Computed values

According to DFT (r2SCAN), Y4P2SeS (P2/m) has an average volume of yttrium atoms by Bader partitioning of 15.3 Å3, an average volume of phosphorus atoms by Bader partitioning of 30.3 Å3, an average volume of selenium atoms by Bader partitioning of 31.3 Å3 and an average volume of sulfur atoms by Bader partitioning of 29.0 Å3.
At the DFT (r2SCAN) level, ScMgAu2Al2 (P-3m1) shows an average volume of scandium atoms by Bader partitioning of 11.2 Å3, an average volume of magnesium atoms by Bader partitioning of 6.0 Å3, an average volume of gold atoms by Bader partitioning of 34.3 Å3 and an average volume of aluminum atoms by Bader partitioning of 10.5 Å3.
At the DFT (r2SCAN) level, Sr2RhPdAl6 (R-3m) shows an average volume of strontium atoms by Bader partitioning of 20.9 Å3, an average volume of rhodium atoms by Bader partitioning of 42.4 Å3, an average volume of palladium atoms by Bader partitioning of 40.5 Å3 and an average volume of aluminum atoms by Bader partitioning of 15.1 Å3.
According to DFT (r2SCAN), SrBeTh2N4 (Cmcm) has an average volume of strontium atoms by Bader partitioning of 18.5 Å3, an average volume of beryllium atoms by Bader partitioning of 2.0 Å3, an average volume of thorium atoms by Bader partitioning of 18.8 Å3 and an average volume of nitrogen atoms by Bader partitioning of 17.7 Å3.
According to DFT (r2SCAN), Ga3Sn5 (Cmmm) has an average volume of gallium atoms by Bader partitioning of 21.0 Å3 and an average volume of tin atoms by Bader partitioning of 26.1 Å3.
At the r2SCAN+rVV10 level, CsNa2I3 (Immm) shows an average volume of cesium atoms by Bader partitioning of 41.1 Å3, an average volume of sodium atoms by Bader partitioning of 10.7 Å3 and an average volume of iodine atoms by Bader partitioning of 59.6 Å3.
At the DFT (r2SCAN) level, K7Au3O2 (I4/mmm) shows an average volume of potassium atoms by Bader partitioning of 22.5 Å3, an average volume of gold atoms by Bader partitioning of 54.3 Å3 and an average volume of oxygen atoms by Bader partitioning of 20.9 Å3.
According to r2SCAN+U, TlUBr4 (C2/c) has an average volume of thallium atoms by Bader partitioning of 32.3 Å3, an average volume of uranium atoms by Bader partitioning of 21.3 Å3 and an average volume of bromine atoms by Bader partitioning of 36.5 Å3.
According to DFT (r2SCAN), WMn4Ru (F-43m) has an average volume of tungsten atoms by Bader partitioning of 16.0 Å3, an average volume of manganese atoms by Bader partitioning of 10.7 Å3 and an average volume of ruthenium atoms by Bader partitioning of 16.6 Å3.
At the DFT (r2SCAN) level, La2IrPdZn (P4/nmm) shows an average volume of lanthanum atoms by Bader partitioning of 23.0 Å3, an average volume of iridium atoms by Bader partitioning of 31.9 Å3, an average volume of palladium atoms by Bader partitioning of 26.8 Å3 and an average volume of zinc atoms by Bader partitioning of 15.4 Å3.
At the DFT (r2SCAN) level, HfZr2Ni4Bi4 (I-42m) shows an average volume of hafnium atoms by Bader partitioning of 15.5 Å3, an average volume of zirconium atoms by Bader partitioning of 15.2 Å3, an average volume of nickel atoms by Bader partitioning of 17.1 Å3 and an average volume of bismuth atoms by Bader partitioning of 30.0 Å3.
At the DFT (r2SCAN) level, Zr4SnC2Bi (P-6m2) shows an average volume of zirconium atoms by Bader partitioning of 14.3 Å3, an average volume of tin atoms by Bader partitioning of 29.6 Å3, an average volume of carbon atoms by Bader partitioning of 15.3 Å3 and an average volume of bismuth atoms by Bader partitioning of 30.1 Å3.